Computed values

| Formula | Space group | Functional | θ_D^el [K] |
|---|---|---|---|
| Y₂PdZn | P4/mmm, No. 123 | HSE06 | 275.2 |